Simulation summary

r²SCAN gives the SSSF (4,2) on (0001) in SiC (carborundum) (P63mc, No. 186) (6H polytype, Zhdanov numbers counted towards the Si face, with 10×10²⁰ free electrons per cm³) a dilatation normal to the fault plane of 0.00 angstrom. r²SCAN gives the intrinsic SF on (111) in InAs (indium(III) arsenide) (F-43m, No. 216) (with 10×10²⁰ free electrons per cm³) a dilatation normal to the fault plane of 0.008 angstrom. r²SCAN gives the (0001) I1 intrinsic stacking fault in ZnO (zinc(II) oxide) (P63mc, No. 186) (with 2×10²⁰ free holes per cm³) a dilatation normal to the fault plane of 0.01 angstrom. r²SCAN gives the IDB* inversion domain boundary on (10-10) in InP (indium(III) phosphide) (P63mc, No. 186) a dilatation normal to the fault plane of 0.09 angstrom. r²SCAN gives the (0001) I1 intrinsic stacking fault in Zr (zirconium) (P63/mmc, No. 194) (under 2% compressive biaxial strain in the plane) (remark: rough) a dilatation normal to the fault plane of 0.03 angstrom. r²SCAN gives the APB on (110) in RhAl (rhodium aluminide) (Pm-3m, No. 221) (with a shift of 1/2[1-11], after sliding sideways from the ideal structure) (remark: rough) a dilatation normal to the fault plane of 0.20 angstrom. r²SCAN predicts that the complex stacking fault lying in the (111) plane of TiAl (titanium monoaluminide) (P4/mmm, No. 123) (with a shift of 1/6[-211]) (remark: rough) has a dilatation normal to the fault plane of -0.02 angstrom. r²SCAN gives the coherent twin interface on the (10-11) plane in Zn (zinc metal) (P63/mmc, No. 194) (after sliding sideways from the ideal structure) (remark: rough) a dilatation normal to the fault plane of 0.09 angstrom. r²SCAN gives the coherent twin interface on the (111) plane in AlSb (aluminium antimonide) (F-43m, No. 216) (a rotation twin, under 3% tensile strain along the plane's normal, counting the work against that constant stress) a dilatation normal to the fault plane of 0.009 angstrom and a change in electron potential energy across the fault in the direction of the cation face of 0.001 eV. r²SCAN predicts that the IDB* inversion domain boundary on (11-20) in BN (boron nitride) (P63mc, No. 186) has a dilatation normal to the fault plane of 0.026 angstrom. r²SCAN predicts that the intrinsic SF on (111) in ZnSe (zinc(II) selenide) (F-43m, No. 216) (with 10×10²⁰ free holes per cm³) has a dilatation normal to the fault plane of 0.026 angstrom. r²SCAN predicts that the (111) ISF in fcc Al0.917Mg0.083 solid solution with random site occupancy (without segregation) (remark: rough) has a dilatation normal to the fault of 0.06 angstrom. r²SCAN gives the (111) intrinsic stacking fault in a zinc-blende Cd0.5Zn0.5Te random alloy (without segregation) a dilatation normal to the fault of 0.023 angstrom. r²SCAN predicts that the intrinsic I2 fault on the (0001) plane in BeO (beryllia) (P63mc, No. 186) (under 3% compressive strain along the plane's normal, counting the work against that constant stress) has a dilatation normal to the fault plane of 0.019 angstrom and a change in electron potential energy across the fault in the direction of the cation face of -0.369 eV. r²SCAN predicts that the (111) extrinsic stacking fault in GaN (gallium(III) nitride) (F-43m, No. 216) has a dilatation normal to the fault plane of -0.01 angstrom and a change in electron potential energy across the fault in the direction of the cation face of 0.178 eV. r²SCAN predicts that the (111) extrinsic stacking fault in CdSe (cadmium(II) selenide) (F-43m, No. 216) has a dilatation normal to the fault plane of 0.003 angstrom and a change in electron potential energy across the fault in the direction of the cation face of 0.054 eV. r²SCAN gives the halfway point of the 1/2[1-11](110) slip path in a random bcc Mo0.5Nb0.5 alloy (without segregation) (remark: rough) a dilatation normal to the fault of 0.23 angstrom. r²SCAN predicts that the coherent twin boundary through the cations on (111) in MgO (Fm-3m) has a dilatation normal to the fault plane of 0.155 angstrom. r²SCAN gives the coherent twin boundary on (111) in ZnTe (F-43m) (a rotation twin, with 2×10²⁰ free holes per cm³) a dilatation normal to the fault plane of 0.021 angstrom. r²SCAN predicts that the extrinsic stacking fault on (111) in Pd (Fm-3m) (remark: rough) has a dilatation normal to the fault plane of 0.04 angstrom. r²SCAN gives the (111) intrinsic stacking fault in a zinc-blende Ga0.25Al0.75As random alloy (without segregation) a dilatation normal to the fault of 0.027 angstrom. r²SCAN gives the coherent twin interface on the (111) plane in Al (aluminium) (Fm-3m, No. 225) (under 3% compressive strain along the plane's normal, counting the work against that constant stress) (remark: rough) a dilatation normal to the fault plane of 0.03 angstrom. r²SCAN predicts that the I1 stacking fault on (0001) in AlN (P63mc) (with 10×10²⁰ free electrons per cm³) has a dilatation normal to the fault plane of -0.001 angstrom. r²SCAN gives the coherent twin boundary on (111) in GaAs (F-43m) (a rotation twin, with 10×10²⁰ free holes per cm³) a dilatation normal to the fault plane of 0.023 angstrom. r²SCAN gives the I2 stacking fault on (0001) in CdS (P63mc) (under 2% tensile biaxial strain in the plane) a dilatation normal to the fault plane of 0.024 angstrom and a change in electron potential energy across the fault in the direction of the cation face of -0.128 eV. r²SCAN gives the (0001) I1 intrinsic stacking fault in InN (indium(III) nitride) (P63mc, No. 186) a dilatation normal to the fault plane of 0.02 angstrom and a change in electron potential energy across the fault in the direction of the cation face of -0.099 eV. r²SCAN gives the APB on (110) in BP (boron monophosphide) (F-43m, No. 216) a dilatation normal to the fault plane of 0.003 angstrom. r²SCAN predicts that the antiphase boundary on (110) in GaP (F-43m) (after sliding sideways from the ideal structure) has a dilatation normal to the fault plane of 0.02 angstrom. r²SCAN predicts that the APB on (111) in Al3Sc (scandium trialuminide) (Pm-3m, No. 221) (with a shift of 1/2[1-10]) (remark: rough) has a dilatation normal to the fault plane of 0.19 angstrom. r²SCAN gives the γ-surface point at 50% of the 1/3[1-100] slip vector on (0001) in a disordered hcp Ru0.667Rh0.333 alloy (without segregation) (remark: rough) a dilatation normal to the fault of 0.10 angstrom. r²SCAN gives the (111) intrinsic stacking fault in a zinc-blende Cd0.75Zn0.25Te random alloy (without segregation) a dilatation normal to the fault of 0.02 angstrom. r²SCAN predicts that the antiphase boundary on (112) in GaSb (F-43m) (mean of two inequivalent boundaries) has a dilatation normal to the fault plane of 0.014 angstrom.